DFT results

[linear response in PBEsol] Heusler LuPd₂In [Fm3̄m]: electron-phonon coupling constant λ = 0.46